Relaxed structures from a DFT study of interstitial Na at the Cd core of the Frank partial of interstitial type in CdTe (F-43m)

They can include metastable forms and reference structures, such as a clean host or a free molecule. Learned potentials proposed many of the starting structures, and made any amorphous part.

The defect in the dipole's cell (Cd312NaTe312, charge +2, net moment 1 μB), relaxed in r2SCAN:
625
Lattice="24.1519 -24.6526 0.0031 23.9229 24.6526 -0.1369 0 0 18.5481" pbc="T T T"
Cd 33.604 0.369 -0.053
Cd 41.666 2.31 -0.093
Te 25.303 3.317 -0.054
Te 33.547 3.318 -0.07
Cd 28.018 4.241 -0.059
Cd 35.847 5.057 -0.053
Te 19.859 7.142 -0.062
Te 28.039 7.094 -0.089
Cd 22.583 8.011 -0.077
Cd 17.41 12.192 -0.073
Cd 30.615 -14.754 -0.031
Te 14.681 -12.525 0
Te 30.63 -11.934 -0.035
Cd 33.398 -11.337 -0.038
Cd 25.294 -10.848 -0.04
Te 33.367 -8.473 -0.045
Te 17.354 -8.408 -0.017
Cd 12.049 -8.161 0.012
Te 25.327 -8.007 -0.04
Cd 36.145 -7.953 -0.02
Cd 19.929 -7.158 -0.031
Cd 28.025 -7.108 -0.045
Te 12.222 -5.334 0.04
Cd 6.768 -5.105 0.003
Te 36.071 -5.031 0.03
Te 19.957 -4.298 -0.029
Te 28.066 -4.255 -0.048
Cd 22.628 -3.3 -0.036
Te 6.721 -2.285 -0.009
Te 30.881 -0.525 -0.005
Te 22.617 -0.444 -0.039
Cd 17.05 0.319 -0.036
Cd 25.334 0.467 -0.034
Te 17.009 3.334 0.018
Cd 19.737 4.258 -0.036
Te 11.85 8.573 0.02
Cd 14.689 8.781 -0.032
Te 14.63 11.658 -0.049
Cd 11.817 5.813 0.291
Cd 37.746 1.975 1.118
Cd 40.634 -1.325 2.017
Te 8.073 1.561 1.999
Na 37.502 -3.022 2.084
Te 43.196 -2.36 2.117
Cd 13.67 -1.029 2.084
Cd 45.5 2.403 2.129
Cd 34.553 8.689 2.148
Cd 24.15 23.231 2.143
Te 40.205 -5.763 2.169
Cd 42.984 -5.167 2.16
Te 16.001 -4.678 2.228
Cd 8.068 -1.237 2.216
Te 40.364 1.429 2.22
Cd 5.371 2.4 2.17
Te 12.853 4.125 2.231
Cd 32.121 4.292 2.236
Te 37.394 4.507 2.242
Cd 39.953 5.775 2.151
Te 23.955 7.08 2.242
Te 32.101 7.186 2.203
Cd 26.658 8.02 2.228
Te 26.726 10.868 2.207
Te 18.641 11.083 2.241
Te 34.685 11.531 2.174
Cd 21.374 11.859 2.223
Cd 29.391 11.893 2.191
Te 21.415 14.698 2.198
Te 29.457 14.746 2.179
Cd 24.109 15.597 2.188
Cd 16.081 16.048 2.215
Cd 32.042 15.959 2.176
Te 24.11 18.432 2.164
Cd 26.765 19.414 2.168
Te 24.204 -23.254 2.266
Te 21.38 -19.442 2.289
Te 29.198 -19.44 2.264
Cd 24.01 -18.422 2.282
Te 16.006 -16.068 2.307
Te 31.919 -15.738 2.278
Te 23.95 -15.599 2.284
Cd 18.606 -14.897 2.292
Cd 26.609 -14.642 2.279
Te 34.683 -12.332 2.309
Te 18.649 -12.068 2.295
Te 26.611 -11.814 2.283
Cd 13.284 -11.748 2.321
Cd 29.309 -10.962 2.283
Cd 21.261 -10.922 2.285
Te 37.43 -9.036 2.288
Te 13.424 -8.911 2.349
Te 21.303 -8.076 2.285
Te 29.317 -8.124 2.282
Cd 15.94 -7.535 2.27
Cd 32.067 -7.456 2.278
Cd 23.97 -7.078 2.283
Te 8.225 -5.863 2.296
Te 31.915 -4.565 2.284
Te 24.015 -4.228 2.278
Cd 18.553 -3.39 2.291
Cd 26.713 -3.306 2.282
Te 2.856 -2.402 2.307
Te 34.898 -0.946 2.348
Te 18.5 -0.505 2.289
Te 26.752 -0.454 2.283
Cd 29.468 0.45 2.306
Cd 21.201 0.477 2.275
Te 21.158 3.338 2.28
Te 29.432 3.308 2.26
Cd 23.893 4.229 2.268
Cd 15.641 4.598 2.26
Cd 7.693 6.105 2.27
Te 15.832 7.52 2.274
Cd 18.587 8.22 2.256
Cd 13.337 12.735 2.273
Cd 10.8 -4.6 2.355
Cd 34.591 -3.944 2.375
Cd 10.531 9.49 2.37
Te 10.877 -1.762 2.458
Cd 37.038 0.01 4.079
Te 39.163 -1.995 4.39
Cd 44.442 -1.402 4.45
Cd 11.775 5.487 4.44
Cd 25.509 -22.233 4.541
Te 4.003 1.445 4.472
Te 44.289 1.397 4.464
Cd 8.97 2.369 4.527
Te 41.38 5.086 4.483
Te 28.04 7.094 4.545
Te 35.958 7.921 4.468
Cd 30.711 8.115 4.519
Cd 38.489 9.285 4.487
Te 22.68 10.863 4.54
Te 30.761 10.984 4.51
Cd 25.373 11.797 4.525
Cd 33.292 12.328 4.495
Te 25.431 14.641 4.503
Te 17.371 15.009 4.524
Cd 28.094 15.639 4.496
Cd 20.126 15.691 4.515
Te 20.128 18.516 4.475
Te 28.111 18.48 4.475
Cd 22.818 19.407 4.48
Te 22.897 22.238 4.463
Te 25.298 -19.41 4.593
Cd 20.078 -18.514 4.617
Cd 27.938 -18.434 4.584
Te 20 -15.707 4.614
Te 27.922 -15.614 4.591
Cd 30.607 -14.752 4.579
Cd 22.632 -14.649 4.606
Te 14.693 -12.532 4.627
Te 30.632 -11.93 4.6
Te 22.624 -11.819 4.608
Cd 33.392 -11.296 4.628
Cd 17.246 -11.228 4.603
Cd 25.293 -10.848 4.606
Te 9.504 -9.485 4.637
Te 17.335 -8.383 4.589
Te 33.369 -8.443 4.613
Te 25.326 -8.008 4.605
Cd 36.149 -7.921 4.599
Cd 19.925 -7.172 4.603
Cd 28.025 -7.11 4.61
Cd 6.8 -5.074 4.592
Te 36.107 -5.006 4.602
Cd 38.989 -4.818 4.583
Te 19.965 -4.311 4.591
Te 28.058 -4.257 4.617
Cd 14.688 -3.932 4.621
Cd 22.634 -3.301 4.594
Te 6.842 -2.243 4.559
Cd 4.162 -1.373 4.596
Te 30.863 -0.529 4.635
Te 22.625 -0.446 4.586
Cd 17.102 0.419 4.616
Cd 33.572 0.389 4.623
Cd 25.339 0.466 4.599
Cd 41.65 2.301 4.583
Te 25.307 3.317 4.586
Te 33.542 3.328 4.561
Te 16.963 3.374 4.578
Cd 28.022 4.242 4.577
Cd 19.719 4.258 4.589
Cd 35.841 5.08 4.575
Te 8.968 5.175 4.593
Te 19.858 7.142 4.576
Cd 22.585 8.01 4.562
Te 11.834 8.334 4.622
Cd 14.641 8.747 4.579
Te 14.595 11.62 4.593
Cd 17.376 12.166 4.551
Cd 12.026 -8.117 4.667
Te 12.136 -5.282 4.743
Cd 30.773 -3.406 4.659
Te 14.585 -1.074 4.673
Te 11.712 1.77 4.931
Cd 11.562 -1.09 5.083
Cd 37.715 2.029 5.679
Cd 43.02 -5.172 6.811
Te 43.167 -2.361 6.763
Cd 40.598 -1.338 6.772
Te 7.673 1.4 6.791
Cd 45.569 2.396 6.764
Cd 39.946 5.79 6.794
Te 32.096 7.189 6.839
Cd 34.55 8.687 6.79
Te 26.726 10.868 6.844
Te 34.684 11.527 6.812
Cd 29.39 11.891 6.828
Te 21.416 14.695 6.83
Te 29.45 14.744 6.817
Cd 24.111 15.596 6.82
Cd 16.079 15.994 6.848
Cd 32.027 15.971 6.812
Te 24.126 18.432 6.792
Cd 26.785 19.417 6.791
Cd 24.18 23.247 6.763
Te 24.283 -23.235 6.886
Te 21.395 -19.449 6.928
Te 29.202 -19.394 6.915
Cd 24.019 -18.418 6.91
Te 15.998 -16.054 6.948
Te 31.903 -15.698 6.91
Te 23.966 -15.595 6.919
Cd 18.597 -14.882 6.926
Cd 26.628 -14.635 6.915
Te 34.686 -12.38 6.923
Te 18.637 -12.052 6.926
Cd 13.289 -11.769 6.944
Te 26.632 -11.804 6.919
Cd 21.254 -10.919 6.927
Cd 29.33 -10.933 6.919
Te 37.417 -9.03 6.915
Te 21.297 -8.073 6.925
Te 29.364 -8.091 6.921
Cd 15.969 -7.598 6.937
Cd 32.104 -7.342 6.932
Cd 23.965 -7.074 6.923
Te 8.165 -5.852 6.941
Te 40.26 -5.824 6.858
Te 16.087 -4.748 6.923
Te 32.153 -4.467 6.924
Te 24 -4.224 6.924
Cd 18.6 -3.376 6.91
Cd 26.697 -3.305 6.939
Te 2.888 -2.395 6.9
Cd 8.081 -1.411 6.945
Te 18.543 -0.498 6.912
Te 26.741 -0.453 6.926
Cd 21.231 0.483 6.905
Te 40.295 1.422 6.874
Cd 5.07 2.45 6.87
Te 21.151 3.344 6.907
Te 29.429 3.31 6.899
Cd 23.887 4.231 6.9
Cd 32.116 4.297 6.873
Te 37.383 4.525 6.875
Cd 7.71 6.161 6.899
Te 23.96 7.081 6.879
Te 15.807 7.506 6.911
Cd 26.662 8.02 6.863
Cd 18.58 8.219 6.891
Cd 10.535 9.423 6.913
Te 18.631 11.079 6.87
Cd 21.368 11.853 6.854
Cd 13.329 12.745 6.912
Te 13.437 -8.935 6.962
Cd 34.927 -3.788 6.968
Te 34.93 -0.836 6.979
Cd 29.458 0.451 6.95
Cd 15.902 4.549 6.969
Cd 10.691 -4.52 7.073
Te 12.974 4.737 7.094
Te 10.754 -1.752 7.596
Te 12.012 2.153 7.638
Cd 37.098 -0.024 8.681
Te 14.534 -0.904 8.81
Cd 9.213 2.532 8.796
Te 39.067 -2.07 9.008
Cd 14.661 -3.748 9.149
Cd 44.453 -1.415 9.084
Te 44.294 1.39 9.074
Te 41.386 5.088 9.115
Te 35.958 7.923 9.11
Cd 38.484 9.299 9.132
Te 30.76 10.985 9.147
Cd 33.289 12.332 9.128
Te 25.421 14.634 9.141
Cd 28.083 15.627 9.136
Cd 20.142 15.698 9.15
Te 20.16 18.521 9.123
Te 28.081 18.465 9.122
Cd 22.846 19.415 9.113
Te 22.918 22.247 9.082
Cd 25.457 -22.218 9.245
Te 25.287 -19.398 9.236
Cd 20.085 -18.507 9.246
Cd 27.926 -18.424 9.236
Te 20 -15.701 9.242
Te 27.923 -15.606 9.24
Cd 30.613 -14.754 9.246
Cd 22.635 -14.65 9.236
Te 30.625 -11.934 9.241
Te 22.632 -11.82 9.24
Cd 33.391 -11.338 9.242
Cd 25.3 -10.843 9.236
Te 33.353 -8.477 9.238
Te 25.338 -8.002 9.236
Cd 36.127 -7.951 9.246
Cd 19.929 -7.157 9.246
Cd 28.036 -7.099 9.238
Cd 38.889 -4.87 9.156
Te 19.955 -4.297 9.248
Te 28.105 -4.248 9.238
Cd 30.838 -3.413 9.245
Cd 22.626 -3.299 9.247
Te 22.615 -0.442 9.237
Cd 17.05 0.32 9.238
Cd 33.555 0.406 9.236
Cd 25.332 0.469 9.245
Te 3.933 1.431 9.223
Cd 41.656 2.305 9.187
Te 25.302 3.319 9.221
Te 33.534 3.344 9.2
Cd 28.017 4.242 9.215
Cd 19.737 4.258 9.236
Cd 35.834 5.083 9.217
Te 9.049 5.271 9.209
Te 19.859 7.142 9.208
Te 28.038 7.095 9.184
Cd 22.584 8.01 9.195
Cd 30.708 8.116 9.158
Cd 14.688 8.782 9.242
Te 22.674 10.863 9.175
Te 14.628 11.659 9.224
Cd 25.368 11.79 9.161
Cd 17.41 12.181 9.196
Te 17.39 15.017 9.169
Te 14.681 -12.519 9.275
Cd 17.249 -11.25 9.257
Te 9.504 -9.483 9.263
Te 17.354 -8.406 9.258
Cd 12.048 -8.159 9.285
Te 12.22 -5.333 9.314
Cd 6.77 -5.106 9.276
Te 36.071 -5.055 9.269
Te 6.725 -2.286 9.265
Cd 4.07 -1.386 9.251
Te 30.859 -0.528 9.272
Te 17.009 3.334 9.291
Te 11.85 8.57 9.294
Cd 11.817 5.81 9.564
Cd 37.755 1.997 10.339
Cd 40.546 -1.395 11.302
Te 8.077 1.56 11.273
Te 40.251 -5.814 11.448
Cd 43.01 -5.166 11.438
Te 43.151 -2.356 11.39
Cd 13.672 -1.029 11.359
Cd 5.377 2.401 11.444
Cd 45.501 2.403 11.405
Cd 39.941 5.777 11.424
Cd 34.545 8.7 11.425
Te 34.682 11.54 11.45
Te 24.12 18.429 11.437
Cd 26.773 19.413 11.442
Cd 24.153 23.232 11.417
Te 24.204 -23.253 11.542
Te 29.199 -19.44 11.538
Cd 15.939 -7.533 11.544
Te 15.998 -4.677 11.502
Cd 8.071 -1.238 11.491
Te 40.337 1.387 11.49
Te 29.429 3.312 11.536
Te 12.853 4.122 11.504
Cd 23.893 4.231 11.543
Cd 32.114 4.305 11.515
Te 37.379 4.505 11.508
Cd 15.641 4.597 11.533
Cd 7.694 6.104 11.543
Te 23.955 7.082 11.517
Te 32.096 7.196 11.478
Te 15.831 7.519 11.548
Cd 26.658 8.021 11.502
Cd 18.587 8.214 11.529
Te 26.726 10.869 11.481
Te 18.642 11.075 11.512
Cd 21.374 11.855 11.496
Cd 29.391 11.893 11.466
Cd 13.335 12.74 11.546
Te 21.417 14.694 11.47
Te 29.457 14.746 11.453
Cd 24.11 15.594 11.461
Cd 16.083 16.012 11.486
Cd 32.042 15.959 11.451
Te 21.388 -19.441 11.565
Cd 24.016 -18.412 11.557
Te 16.002 -16.066 11.58
Te 31.919 -15.739 11.552
Te 23.959 -15.59 11.558
Cd 18.604 -14.897 11.566
Cd 26.617 -14.623 11.553
Te 34.681 -12.337 11.584
Te 18.651 -12.067 11.569
Te 26.632 -11.793 11.557
Cd 13.282 -11.744 11.595
Cd 21.264 -10.92 11.559
Cd 29.331 -10.918 11.557
Te 37.423 -9.036 11.558
Te 13.422 -8.907 11.623
Te 21.309 -8.074 11.559
Te 29.368 -8.079 11.556
Cd 32.114 -7.341 11.552
Cd 23.977 -7.074 11.557
Te 8.225 -5.863 11.57
Cd 10.8 -4.6 11.629
Te 32.157 -4.463 11.559
Te 24.028 -4.224 11.553
Cd 34.932 -3.788 11.608
Cd 18.55 -3.388 11.566
Cd 26.731 -3.307 11.558
Te 2.858 -2.403 11.581
Te 34.947 -0.82 11.592
Te 18.499 -0.503 11.564
Te 26.75 -0.454 11.56
Cd 21.2 0.48 11.55
Cd 29.466 0.453 11.589
Te 21.157 3.341 11.555
Cd 10.531 9.487 11.645
Te 10.879 -1.762 11.733
Cd 37.115 -0.02 13.308
Te 39.079 -2.07 13.621
Cd 38.889 -4.868 13.741
Cd 44.429 -1.417 13.713
Te 4.006 1.445 13.745
Te 44.27 1.389 13.726
Te 41.378 5.082 13.749
Cd 11.775 5.483 13.714
Te 35.957 7.927 13.74
Te 20.148 18.508 13.749
Te 22.89 22.238 13.73
Cd 25.514 -22.231 13.813
Te 6.844 -2.244 13.833
Cd 41.628 2.298 13.841
Cd 8.972 2.367 13.802
Te 33.538 3.342 13.835
Cd 35.831 5.09 13.849
Te 28.04 7.096 13.821
Cd 22.584 8.01 13.837
Cd 30.71 8.116 13.8
Cd 38.488 9.291 13.761
Te 22.679 10.863 13.815
Te 30.76 10.985 13.786
Cd 25.372 11.796 13.8
Cd 17.377 12.148 13.826
Cd 33.29 12.329 13.774
Te 25.431 14.641 13.779
Te 17.376 14.987 13.799
Cd 28.094 15.638 13.771
Cd 20.126 15.684 13.787
Te 28.113 18.48 13.752
Cd 22.832 19.406 13.755
Te 25.3 -19.409 13.866
Cd 20.078 -18.514 13.886
Cd 27.939 -18.433 13.858
Te 20.001 -15.707 13.886
Te 27.919 -15.613 13.865
Cd 30.603 -14.754 13.851
Cd 22.633 -14.647 13.879
Te 14.692 -12.527 13.901
Te 30.623 -11.932 13.872
Te 22.63 -11.816 13.881
Cd 33.381 -11.302 13.897
Cd 17.247 -11.226 13.876
Cd 25.3 -10.842 13.877
Te 9.502 -9.484 13.914
Te 33.352 -8.452 13.878
Te 17.336 -8.382 13.862
Cd 12.025 -8.116 13.943
Te 25.341 -8.001 13.877
Cd 36.13 -7.945 13.878
Cd 19.926 -7.17 13.875
Cd 28.04 -7.098 13.876
Cd 6.802 -5.075 13.867
Te 36.074 -5.048 13.918
Te 19.965 -4.31 13.862
Te 28.106 -4.246 13.879
Cd 14.687 -3.932 13.896
Cd 30.839 -3.414 13.875
Cd 22.633 -3.299 13.862
Cd 4.166 -1.373 13.869
Te 14.586 -1.073 13.947
Te 30.871 -0.528 13.908
Te 22.625 -0.444 13.86
Cd 17.102 0.421 13.891
Cd 33.574 0.399 13.86
Cd 25.34 0.468 13.874
Te 25.308 3.319 13.861
Te 16.963 3.375 13.853
Cd 28.023 4.244 13.854
Cd 19.718 4.259 13.865
Te 8.968 5.173 13.867
Te 19.858 7.142 13.853
Te 11.833 8.33 13.896
Cd 14.64 8.746 13.852
Te 14.592 11.618 13.866
Te 12.134 -5.282 14.018
Te 11.714 1.769 14.209
Cd 11.564 -1.091 14.358
Cd 37.739 2.029 14.932
Cd 40.592 -1.359 15.861
Te 40.266 -5.844 16.023
Te 43.164 -2.364 16.037
Cd 45.564 2.395 16.019
Cd 24.179 23.247 16.027
Cd 43.024 -5.174 16.071
Te 7.674 1.4 16.066
Te 40.303 1.396 16.139
Cd 5.071 2.45 16.144
Te 37.384 4.518 16.137
Cd 39.942 5.793 16.057
Te 32.099 7.186 16.117
Cd 26.661 8.02 16.14
Cd 34.553 8.683 16.069
Te 26.725 10.868 16.119
Te 34.686 11.523 16.088
Cd 21.368 11.852 16.13
Cd 29.39 11.892 16.105
Te 21.416 14.694 16.105
Te 29.449 14.744 16.094
Cd 24.111 15.596 16.095
Cd 16.083 15.979 16.119
Cd 32.026 15.971 16.089
Te 24.127 18.432 16.073
Cd 26.786 19.417 16.067
Te 24.279 -23.235 16.152
Te 21.394 -19.45 16.196
Te 29.202 -19.394 16.189
Cd 24.018 -18.418 16.182
Te 15.997 -16.052 16.219
Te 31.902 -15.699 16.181
Te 23.966 -15.595 16.192
Cd 18.598 -14.881 16.198
Cd 26.628 -14.635 16.19
Te 34.686 -12.382 16.191
Te 18.638 -12.052 16.199
Cd 13.289 -11.77 16.22
Te 26.633 -11.803 16.194
Cd 21.255 -10.918 16.198
Cd 29.331 -10.931 16.194
Te 37.418 -9.035 16.195
Te 13.437 -8.936 16.237
Te 21.298 -8.072 16.196
Te 29.368 -8.088 16.194
Cd 15.969 -7.598 16.21
Cd 32.108 -7.336 16.195
Cd 23.966 -7.073 16.189
Te 8.165 -5.852 16.218
Te 16.087 -4.748 16.196
Te 32.161 -4.461 16.197
Te 24.003 -4.223 16.187
Cd 34.934 -3.767 16.245
Cd 18.6 -3.376 16.182
Cd 26.701 -3.304 16.18
Te 2.887 -2.395 16.17
Cd 8.081 -1.412 16.22
Te 34.974 -0.822 16.222
Te 18.543 -0.498 16.186
Te 26.748 -0.452 16.197
Cd 21.231 0.483 16.179
Cd 29.469 0.451 16.221
Te 21.151 3.344 16.183
Te 29.433 3.31 16.175
Cd 23.886 4.232 16.175
Cd 32.123 4.292 16.158
Cd 15.901 4.549 16.244
Cd 7.71 6.161 16.173
Te 23.959 7.082 16.155
Te 15.807 7.506 16.185
Cd 18.58 8.218 16.17
Cd 10.534 9.421 16.186
Te 18.631 11.078 16.153
Cd 13.329 12.74 16.188
Cd 10.691 -4.52 16.349
Te 12.974 4.737 16.369
Te 10.754 -1.752 16.871
Te 12.012 2.154 16.916
Cd 37.154 0.067 17.892
Te 14.534 -0.906 18.084
Cd 9.213 2.533 18.071
Te 39.147 -2.05 18.245
Cd 38.958 -4.886 18.291
Cd 44.463 -1.406 18.346
Te 44.303 1.396 18.336
Te 22.924 22.247 18.349
Cd 14.663 -3.749 18.423
Te 41.382 5.09 18.377
Te 35.965 7.905 18.381
Cd 30.711 8.113 18.435
Cd 38.484 9.291 18.408
Te 30.761 10.983 18.422
Cd 25.367 11.791 18.437
Cd 33.29 12.329 18.404
Te 25.42 14.634 18.417
Cd 28.081 15.628 18.411
Cd 20.144 15.7 18.423
Te 20.145 18.524 18.396
Te 28.079 18.466 18.399
Cd 22.835 19.417 18.387
Cd 25.451 -22.22 18.514
Te 25.285 -19.4 18.508
Cd 20.081 -18.51 18.514
Cd 27.925 -18.426 18.509
Te 19.998 -15.703 18.514
Te 27.925 -15.608 18.512
Cd 22.633 -14.653 18.509
Te 22.626 -11.823 18.513
Cd 17.248 -11.252 18.529
Te 9.505 -9.486 18.538
Cd 30.78 -3.396 18.456
Cd 4.066 -1.387 18.524
Te 3.929 1.431 18.494
Te 9.049 5.273 18.484
Te 22.674 10.863 18.451
Te 17.387 15.031 18.453
